[r2SCAN on r2SCAN+rVV10 geometries] α-cristobalite SiO2(101) with OSiMe3 and OH coverages of 2.4 and 2.4 nm⁻², C atom (in C10H10Ni; bonded to H, 2 C and Ni; one of 8 alike) of reacted NiCp2 (turned into C11H13Ni (with CH3 from the slab, on Si)), adsorption density 0.61 nm⁻² (remark: one of several forms of this termination; other products may be lower): Bader atomic charge q(C) in the electronic ground state = -0.17 e, net Bader charge of the core-ionized carbon atom, core-hole charge included = -1.25 e, increase in the adsorbate's Bader electron population with the core hole (an overestimate of the charge transfer) = 0.15, difference between the highest and lowest initial-state C 1s shifts of like atoms = 0.33 eV
[LAK on r2SCAN geometries] amorphous ternary oxide containing indium and gallium in a mole ratio of 1 to 2, O atom (bonded to 1 In and 2 Ga at 1.88 to 2.18 Å), defect-free, melt-quenched sample 4 (remark: such values missed their lab check; a learned potential made the glass): C_Q(¹⁷O) = 5.29 MHz
[r2SCAN+rVV10 with HSE06 band edges] galena (PbS), substitutional chromium impurity at the lead site (remark: a further charge may be stable; this method missed its lab check): highest stable charge state = 1 e, lowest stable charge state = 0.00 e
[optB88-vdW//rev-vdW-DF2] AlH(CH3)2 adsorbed on the mixed aluminum/scandium-terminated (111) face of Al3Sc already covered with 4.3 N(CH3)2 species per square nanometer, supercell area of 1.16 nm² (remark: the same calculation in rev-vdW-DF2 missed its lab check on clean surfaces): adsorption energy (negative values indicate binding) = -1.69 eV
[LC-ωPBE-D3(BJ)/SMD//B3LYP-D4] aqueous-phase oxidation of SiH(OH)-Si at its Si-Si bond (edge site, H-passivated Si10 cluster, (100) model) by peracetic acid with HF, cluster + 3 explicit waters, 1 mol dm⁻³ etchant as a preassociated complex, competing non-lowest path, multistep oxidation (remark: this method missed its lab check): Δ‡G at 25 °C (greatest increase from the reactants or any preceding local minimum) = 104.6 kJ/mol
[r2SCAN meta-GGA] amorphous ternary oxide containing gallium and zinc in a mole ratio of 5 to 1, Zn atom (neighbours O at 1.91, 2.00 and 2.12 Å; H at 1.73 Å; nearest metal Ga at 3.24 Å; 1.73 Å from the defect) at an O vacancy holding one H (charge 0; as H on metal; the missing O was bonded to 2 Ga and 1 Zn; nearest metals Ga at 1.6 Å, Ga at 1.9 Å, Zn at 2.3 Å, Ga at 3.0 Å and Ga at 3.3 Å) (remark: a learned potential made the glass; this form is never the stable one in HSE06): s contribution to the local spin moment in the PAW sphere = 0.026 electrons, p-projected spin density integrated over the atomic PAW sphere = 0.030 electrons, d component of the site-projected spin magnetisation (PAW sphere) = 0.014 electrons
[HSE06 hybrid DFT] zircon-type HfSiO4, substitutional zinc impurity at the hafnium site, charge -1, spin 1/2, about Cs symmetry, nucleus: Si with 4 O at 1.57 to 1.67 Å, 1.67 Å from the atom with the most spin (remark: this charge is never the stable one; the isotropic part lacks core polarization): smallest-magnitude principal value of the ²⁹Si hyperfine tensor = 26.7 MHz, ²⁹Si principal hyperfine coupling constant (intermediate in magnitude) = 28.9 MHz, ²⁹Si principal hyperfine coupling constant of largest magnitude = 29.3 MHz
[HSE06 hybrid DFT] wurtzite AlN, defect pair of a substitutional magnesium impurity at the aluminum site and a substitutional magnesium impurity at the aluminum site, charge +1, spin 3/2, about C1 symmetry, nucleus: N with 3 Al at 1.86 to 1.89 Å and 1 Mg at 2.01 Å, 3.18 Å from the atom with the most spin: p-projected spin magnetization within the atom's PAW sphere = 0.149 electrons
[DFT (PBEsol)] GaAs(110), with one OH on each top Ga and one H on each top As, band of the Mo-O stretch of O bonded to Ga and Mo (mixed with the Ga-O stretch of O bonded to Ga and Mo; one mode per cell) at the reacting site after the step O-H* + MoO2Cl2 → O-MoO2Cl* + HCl, 1.4 nm² cell (remark: the product may have lower forms): harmonic vibrational frequency = 858 cm⁻¹
[B3LYP-D4/C-PCM] aqueous oxidation of the Si-Si bond of Si(OH)3-Si(OH)3 (a cluster model of silicon) by peracetic acid, stepwise oxidation mechanism, 3 additional explicit waters, etchant concentration 1 mol/L (remark: this method missed its lab check): Gibbs free energy increase at 25 °C between the two points that define the ωB97M-V barrier = 68.0 kJ/mol
[r2SCAN+rVV10] N-vacancy–H complex near the interface of h-BN on a single MoS2 layer, 1.8 Å into the h-BN from interface 1 (remark: one site in one model; includes a wider rearrangement of the stack; its depth differs with its charge; the same calculation in HSE06 missed its lab check): trap energy above the valence band of 1L MoS2, +2/0 transition = 0.70 eV
[transition-state theory on RPBE] a single Cu adatom on Al(111) with Bi in a quarter of its top layer (remark: not checked against measurements; the search for paths was incomplete; a lower route may have been missed; a lower site may have been missed; the adatom is metastable, as it's lower once it enters or rearranges the surface; the adatom is partly embedded, or the surface buckles under it; the added element's arrangement is assumed; the prefactor is assumed, and may be tenfold off; only a scale, as the barrier is under 3 kT): surface exchange rate per path for the adatom at 25 °C = 1.7e+12 s⁻¹, surface exchange rate per path for the adatom at 100 °C = 2.7e+12 s⁻¹, surface exchange rate per path for the adatom at 250 °C = 5.1e+12 s⁻¹, surface exchange rate per path for the adatom at 400 °C = 7.8e+12 s⁻¹
[HSE06+D3(BJ)] S vacancy plus N close to the interface between amorphous Al2O3 and a MoS2 monolayer, 1.5 Å from interface 1, on the MoS2 monolayer side (remark: one site in one model): total spin magnetization in charge state 0 = 1 μ_B, d(N–Mo), shortest bond of the N atom, q = 0 = 1.990 Å, net atomic charge on the N atom from IAO population analysis, charge state 0 = -0.61 e, peak single-atom spin from Hirshfeld population analysis, on N, in the 0 charge state = 0.33 μ_B
[HSE06 on r2SCAN+rVV10 geometries] La-substituted m-phase ZrO2 (P21/c) with a La cation fraction of 6.25% and a compensating O-vacancy fraction of 1.56%, in-plane lattice fixed to the polar phase's (001) plane at -2% biaxial strain, most stable orientation of this phase, one Zr30La2O63 special quasirandom structure (remark: not checked against measurements): highest occupied state relative to that of the polar Pca2_1 film (anion alignment) = -0.06 eV, conduction band minimum relative to that of the polar Pca21 film (aligned at the anions) = 0.00 eV
[HSE06 hybrid DFT] rhombohedral perovskite LaAlO3, defect pair of a substitutional calcium impurity at the lanthanum site and a substitutional fluorine impurity at the oxygen site, lowest formation energy configuration for each q (remark: not checked against measurements): transition level ε(+/0) measured from the VBM = 0.14 eV
[r2SCAN molecular dynamics] fluorinated MgO(111), with 13.1 bridging F per nm², recoil ejection of Mg from the surface, kick along the outward normal to Mg, 3 Mg-O and 3 Mg-F bonds to the surface, 0.96 Å below the highest atom, 0.91 nm² cell at 0 K, one trajectory at 16.58 eV recoil: local magnetic moment in the atomic spheres of the Mg at 37.94 fs = 0.11 μ_B, local magnetic moment in the atomic spheres of the Mg at 45.22 fs = 0.17 μ_B, local magnetic moment in the atomic spheres of the Mg at 55.34 fs = 0.23 μ_B, local magnetic moment in the atomic spheres of the Mg at 66.87 fs = 0.19 μ_B, local magnetic moment in the atomic spheres of the Mg at 77.29 fs = 0.15 μ_B
[RPBE] W substituting for Mo at the tetragonal MoSi2(110)/Ti-terminated TiN(111) coincidence interface, 1 solute per 0.71 nm², 4:9 surface unit cell match, twist angle 0.1°, TiN strain 0.9% and 0.6% (remark: not checked against measurements; an idealized interface, with no sites tried inside the TiN): minimum segregation energy over all sites, relative to a substitutional site in bulk MoSi2 (negative if bound) = -0.05 eV
[rev-vdW-DF2//r2SCAN+rVV10] hydroxylated monoclinic HfO2(-111), with 2.3 terminal OH and 2.3 bridging OH per nm², reaction O-H* + Sb(NMe2)3 → O-Sb(NMe2)2* + HNMe2 (first ligand exchange), 1.31 nm² cell (remark: not checked against measurements): reactant adsorption energy (negative if bound) = -1.48 eV, reaction energy ΔE, separated reactants → separated products = -1.52 eV, reaction energy ΔE, separated reactants → separated products, at the most favorable site found = -1.98 eV, product-complex energy relative to the separated reactants (products adsorbed, not yet desorbed) = -1.67 eV, desorption energy E_des (gaseous product) = 0.16 eV
[r2SCAN + harmonic transition-state theory] IrSi (space group Pnma), He_i migration, migrating helium ejects and replaces a lattice silicon atom, in the [001] direction, where transport is slowest (remark: not checked against measurements; the barrier within one plane is at rougher settings; one hop wasn't confirmed by a DFT saddle, so a barrier may be higher; most of the impurity would be trapped at vacancies, so a measured diffusivity would be lower): log₁₀[D(100 °C)/(m² s⁻¹)] = -26.1, log₁₀[D(400 °C)/(m² s⁻¹)] = -16.8, log₁₀[D(800 °C)/(m² s⁻¹)] = -12.4, diffusion Ea (local Arrhenius slope, 400 °C) = 1.55 eV, log₁₀ of the diffusivity prefactor in m²/s at 400 °C = -5.2
[RPBE on r2SCAN geometries] NbN (space group P-6m2), vacancy-mediated migration of nickel, N sublattice, paired with V_N, rich limits at the elemental references or the onset of spontaneous vacancy formation, other compounds not considered (remark: the same calculation in r2SCAN missed its lab check; diffusion in real samples may be far faster): Q with thermal equilibrium vacancies (Nb-rich limit) = 3.47 eV, Q with thermal equilibrium vacancies (N-rich limit) = 5.38 eV
[HSE06 hybrid DFT] tetragonal (P42/nmc) phase of Hf0.75Zr0.25O2 doped with Ca on 3.12% of cation sites, with 1.56% of the O sites vacant for charge compensation, zero pressure, one Hf23Zr8CaO63 SQS (remark: not checked against measurements): pseudocubic short-axis length = 5.076 Å, middle pseudocubic lattice parameter = 5.076 Å, longest pseudocubic lattice constant = 5.182 Å
[harmonic transition-state theory on optB88-vdW//rev-vdW-DF2] the reaction TiCpCl3* → TiCl3* + (Cp)* on Si-terminated C54-TiSi2(111) precovered with 3.3 (Cp) per nm², 1.82 nm² cell (remark: the same calculation in rev-vdW-DF2 missed its lab check on clean surfaces' barriers; only an estimate, as no saddle converged; may be too fast, as any rise to the separated fragments isn't counted): 200 °C forward rate constant, log10(k/s⁻¹) = -12.0, 300 °C forward rate constant, log10(k/s⁻¹) = -7.5, 400 °C forward rate constant, log10(k/s⁻¹) = -4.3, log10 γ (reaction probability per gas-phase collision with the surface, no blocking by the layer, 300 °C) = -17.6
[HSE06 hybrid DFT] monoclinic Ga2O3, defect pair of a substitutional iron impurity at the gallium site and a substitutional zinc impurity at the gallium site, charge -1, spin 5/2, on the Ga site with 4 O at a mean 1.84 Å and the Ga site with 6 O at a mean 2.00 Å, about C1 symmetry, nucleus: Fe with 6 O at 1.88 to 2.17 Å, part of the defect and with the most spin (remark: transition-metal guests' couplings missed their lab check; the orbital term is left out, and may be large): ⁵⁷Fe hyperfine principal value of smallest magnitude = -19.9 MHz, intermediate-magnitude eigenvalue of the iron-57 hyperfine A-tensor = -20.1 MHz, largest-magnitude principal value of the ⁵⁷Fe hyperfine tensor = -20.2 MHz, ⁵⁷Fe Fermi contact hyperfine term due to core spin polarization = -29.7 MHz
[ωB97M-V//ωB97X-D3(BJ)] Ru(dmbd)(CO)2(g) + CH3CH2I(g) → Ru(C2H5)(dmbd)I(CO)2(g) (oxidative addition), dmbd: 2,3-dimethylbutadiene (remark: this method missed its lab check on transition metals' reaction enthalpies): reaction Gibbs energy ΔrG at 100 °C and 1 bar = -28.2 kJ/mol, reaction Gibbs energy ΔrG at 200 °C and 1 bar = -8.9 kJ/mol, reaction Gibbs energy ΔrG at 300 °C and 1 bar = 10.1 kJ/mol, reaction Gibbs energy ΔrG at 400 °C and 1 bar = 28.9 kJ/mol